When monolayer InSe on Cr(100) is calculated with r2SCAN+rVV10 (remark: the sheet didn't stay whole), the unrelaxed work of separation is 4.98 J/m², the spacing is 1.66 Å, the work function of the contact is 4.16 eV and the change of vacuum level on adding the sheet is 1.19 eV.
When single-layer WSi₂N₄ contacted by NiSi₂ (111) is calculated with r2SCAN+rVV10, the unrelaxed work of separation is 0.318 J/m², the spacing is 3.35 Å, the work function of the contact is 4.67 eV and the change of vacuum level on adding the sheet is -0.314 eV.
We ran r2SCAN+rVV10 on single-layer ZrSe₃ contacted by Ti (0001) (remark: the sheet didn't stay whole) and found that its unrelaxed work of separation is 5.08 J/m², its spacing is 1.92 Å, its work function of the contact is 4.59 eV and its change of vacuum level on adding the sheet is 0.744 eV.
When monolayer Bi2Se3 on W(111) is calculated with r2SCAN+rVV10 (remark: the sheet didn't stay whole), the unrelaxed work of separation is 4.62 J/m², the spacing is 1.69 Å, the work function of the contact is 4.27 eV and the change of vacuum level on adding the sheet is 0.767 eV.
When monolayer α-In2Se3 (tetrahedral In down) on Y(0001) is calculated with r2SCAN+rVV10 (remark: the sheet didn't stay whole), the unrelaxed work of separation is 5.56 J/m², the spacing is 1.92 Å, the work function of the contact is 3.38 eV and the change of vacuum level on adding the sheet is 1.84 eV.
When monolayer MoSSe (Se side down) on CoSi2(111) is calculated with r2SCAN+rVV10, the unrelaxed work of separation is 0.394 J/m², the spacing is 3.12 Å, the work function of the contact is 5.28 eV and the change of vacuum level on adding the sheet is 0.471 eV.
We ran r2SCAN+rVV10 on monolayer GaS on Ru(11-20) and found that its unrelaxed work of separation is 1.65 J/m², its spacing is 2.20 Å, its work function of the contact is 4.45 eV and its change of vacuum level on adding the sheet is -0.0179 eV.
When single-layer WSe₂ contacted by VN (100) is calculated with r2SCAN+rVV10, the unrelaxed work of separation is 0.573 J/m², the spacing is 3.00 Å, the work function of the contact is 3.79 eV and the change of vacuum level on adding the sheet is 0.151 eV.
When single-layer MoSi₂N₄ contacted by ZrC (100) is calculated with r2SCAN+rVV10, the unrelaxed work of separation is 0.400 J/m², the spacing is 3.33 Å, the work function of the contact is 4.00 eV and the change of vacuum level on adding the sheet is -0.351 eV.
We ran r2SCAN+rVV10 on monolayer ZrNCl on Ag(111) and found that its unrelaxed work of separation is 0.385 J/m², its spacing is 3.04 Å, its work function of the contact is 4.56 eV and its change of vacuum level on adding the sheet is 0.161 eV.
We ran r2SCAN+rVV10 on single-layer WSSe (S side down) contacted by Cu (110) and found that its unrelaxed work of separation is 0.997 J/m², its spacing is 2.20 Å, its work function of the contact is 4.46 eV and its change of vacuum level on adding the sheet is -0.647 eV.
When single-layer WSi₂N₄ contacted by Pd (111) is calculated with r2SCAN+rVV10, the unrelaxed work of separation is 0.637 J/m², the spacing is 2.76 Å, the work function of the contact is 5.30 eV and the change of vacuum level on adding the sheet is -1.12 eV.
When monolayer ZrSe3 on HfTe2 is calculated with r2SCAN+rVV10, the unrelaxed work of separation is 0.258 J/m², the spacing is 3.58 Å, the work function of the contact is 4.85 eV and the change of vacuum level on adding the sheet is 0.0737 eV.
When monolayer α-In2Se3 (octahedral In down) on Ir(110) is calculated with r2SCAN+rVV10 (remark: the sheet didn't stay whole), the unrelaxed work of separation is 2.72 J/m², the spacing is 2.11 Å, the work function of the contact is 4.94 eV and the change of vacuum level on adding the sheet is -0.766 eV.
When single-layer PtSe₂ contacted by Zr (0001) is calculated with r2SCAN+rVV10 (remark: the sheet didn't stay whole), the unrelaxed work of separation is 2.48 J/m², the spacing is 2.23 Å, the work function of the contact is 4.34 eV and the change of vacuum level on adding the sheet is 0.648 eV.
When single-layer phosphorene contacted by NiTe₂ is calculated with r2SCAN+rVV10, the unrelaxed work of separation is 0.349 J/m², the spacing is 3.39 Å, the work function of the contact is 4.66 eV and the change of vacuum level on adding the sheet is 0.0501 eV.